formula	symmetry	case	method	result
Cs3Hf6Zr4C5O10	Cmcm	-	r2SCAN	volume 16.1 Å³ per atom
pyrite IrTe₂ (100)	-	-	learned potential, on a structure that it relaxed and DFT didn't	CO adsorption energy from a machine learning potential (structure relaxed with that potential, not DFT) -1.20 eV
orthorhombic Sr₂ScGaSe₅	Cmc2₁, No. 36	-	r2SCAN	total magnetic moment per atom 0.00 μ_B/atom
tetragonal Mn₂AlSiAs₄	I-4, No. 82	-	the study of a magnetic slab (r2SCAN)	surface enhancement of the magnetic moment of the most magnetic element -0.13 Bohr magnetons
Si39C41	P-42m	neutral Si vacancy	r2SCAN	total magnetic moment change ΔM upon vacancy formation 0.00 Bohr magnetons
BaHfSe3	Pnma	-	r2SCAN	ε_elec from r2SCAN 7.34
monoclinic Sr₅Cu₁₂GeSi₆Se₂₄	C2, No. 5	-	r2SCANh	total magnetic moment per atom 0.00 μ_B/atom
monoclinic AgHgCdTe₃	C2/m, No. 12	-	r2SCAN+rVV10	volume 32.0 Å³ per atom
tetragonal Zn₂InTaN₄ (001)	I-42m, No. 121	-	r2SCAN+rVV10	γ_surf 1.89 J m-2
triclinic In₁₇CmAs₆Se₃₆	P1, No. 1	-	r2SCAN+rVV10	E_form -0.56 eV atom⁻¹
triclinic NaLi₂Mg₆Ga₃Te₁₂	P1, No. 1	-	r2SCAN+rVV10	bulk elastic modulus 22 GPa
orthorhombic ZrGe₂ (021)	Cmcm, No. 63	-	r2SCAN	non-dissociative H₂ adsorption energy with the r2SCAN functional -0.11 eV
tetragonal CsRbAuTl₂In₄	P4/nmm, No. 129	-	r2SCAN+rVV10	area-weighted mean surface energy from the Wulff construction 0.28 J m-2; fractional area of the dominant set of symmetry-equivalent faces on the Wulff polyhedron 57 %; degree of flatness of the equilibrium particle shape 2.71; elongation of the equilibrium crystal habit 1; equilibrium morphology sphericity 0.77; formation energy ΔE_f for a 5 nm crystallite -0.141 eV atom⁻¹
Hf15Ti47CuSi	Pm	-	r2SCAN	maximum local moment m_max 0.28 Bohr magnetons; magnetization 0.00 T; absolute value of the spin polarization at E_F 1 %
hexagonal LiGaNb₂O₄	P6₃/mmc, No. 194	-	r2SCAN	total magnetic moment per atom 0.00 μ_B/atom
orthorhombic GaTeI	Pnnm, No. 58	-	r2SCAN+rVV10	total magnetic moment per atom 0.00 μ_B/atom